Calculated properties

Task: estimate the r2SCAN+rVV10 result for a shorted metal-ferroelectric-metal structure of Pca2_1 Hf₀.₅Zr₀.₅O₂(001) with W(110) as top and bottom electrodes (8-cation-layer monodomain film, cation-ordered, sharp interfaces, bcc W electrodes strained to the film lattice, 1/2 excess H per terminal cation at the top interface, P referenced to cubic fluorite and directed away from the top electrode) (remark: not checked against measurements).
Answer: out-of-plane electric field in the film (negative if it opposes the polarization) 0.4 MV/cm

Task: estimate the rev-vdW-DF2 result for a subsurface O interstitial in Al₃Sc(111) (Al/Sc termination) (weakest-bound O at 10.3 atoms/nm² (9/cell), most stable site at 2.15–4.3 Å depth, others still adsorbed) (remark: the layer reconstructs the surface, and other reconstructions may be lower).
Answer: height of O above the clean surface's top atoms -3.04 Å, distance from O to the nearest Al 1.85 Å, distance from O to the nearest Sc 2.20 Å, distance from O to the nearest other O of the layer 4.15 Å and Bader charge of O -1.79 e